Calculated properties

rhombohedral FeLaO3 (space group R-3c)
functional: r2SCAN+U fit to orders
magnon bandwidth by the fit to orders: 95 meV
Curie-Weiss temperature by the fit to orders: -1078 K
magnon speed by the fit to orders: 32.4 km/s
mean-field Néel temperature by the fit to orders: 930 K
lab value: FeLaO3 (Pnma): Curie-Weiss temperature = -2000 K (very approximate, Curie-Weiss law poorly obeyed)

monoclinic Mn2F5 (space group C2/m)
functional: r2SCAN+U fit to orders
magnon bandwidth by the fit to orders: 110 meV
Curie-Weiss temperature by the fit to orders: 347 K
magnon speed by the fit to orders: 8.3 km/s
mean-field Néel temperature by the fit to orders: 459 K
lab value: Mn2F5 (phase not stated): Curie-Weiss temperature = -45 K (magnetic susceptibility)

orthorhombic FeHgF5 (space group Immm)
functional: r2SCAN+U fit to orders
magnon bandwidth by the fit to orders: 25 meV
Curie-Weiss temperature by the fit to orders: -259 K
magnon speed by the fit to orders: 13.8 km/s
mean-field Néel temperature by the fit to orders: 225 K

α-VO5S
functional: r2SCAN+U+rVV10 fit to orders
magnon bandwidth by the fit to orders: 6 meV
Curie-Weiss temperature by the fit to orders: 8 K
spin-wave stiffness by the fit to orders: 14 meV Å²

tetragonal MnCs2F4 (space group I4/mmm)
functional: r2SCAN+U fit to orders
magnon bandwidth by the fit to orders: 7 meV
Curie-Weiss temperature by the fit to orders: -69 K
magnon speed by the fit to orders: 3.2 km/s
mean-field Néel temperature by the fit to orders: 67 K

rutile MnF2 (space group P42/mnm)
functional: r2SCAN+rVV10 fit to orders
magnon bandwidth by the fit to orders: 14 meV
Curie-Weiss temperature by the fit to orders: -138 K
magnon speed by the fit to orders: 5.0 km/s
lab value: Curie-Weiss temperature = -82 K (body-centred tetragonal)

KCr5Se8 (space group C2/m)
functional: r2SCAN fit to orders
magnon bandwidth by the fit to orders: 74 meV
Curie-Weiss temperature by the fit to orders: 244 K
spin-wave stiffness by the fit to orders: 71 meV Å²

triclinic VCoO3 (space group P-1), transition: Néel
functional: r2SCAN+U fit to orders
magnon bandwidth by the fit to orders: 108 meV
magnon speed by the fit to orders: 8.0 km/s

orthorhombic Cr2AgTe3I (space group Ima2)
functional: r2SCAN fit to orders
magnon bandwidth by the fit to orders: 118 meV
Curie-Weiss temperature by the fit to orders: 451 K
spin-wave stiffness by the fit to orders: 129 meV Å²

CdCl2-type CoCl2
functional: r2SCAN+U+rVV10 fit to orders
magnon bandwidth by the fit to orders: 10 meV
Curie-Weiss temperature by the fit to orders: 28 K
magnon speed by the fit to orders: 0.5 km/s
lab value: Curie-Weiss temperature = 38.1 K (CdCl2 type, magnetic susceptibility)

orthorhombic CoLi2Cl4 (space group Cmmm)
functional: r2SCAN+U fit to orders
magnon bandwidth by the fit to orders: 5 meV
Curie-Weiss temperature by the fit to orders: 8 K
magnon speed by the fit to orders: 0.9 km/s
mean-field Néel temperature by the fit to orders: 18 K

KNiBr3 (space group I4/mcm)
functional: r2SCAN+rVV10 fit to orders
magnon bandwidth by the fit to orders: 199 meV
Curie-Weiss temperature by the fit to orders: -878 K
magnon speed by the fit to orders: 98.9 km/s